Simulation summary

Compound  Space group  Method  Density [g/cm³]  Energy above competing phases [meV/atom]  Cohesive energy [eV/atom]
tetragonal Pt3Cs10Ge4  I-42m, No. 121  DFT-r2SCAN  5.17  165  2.44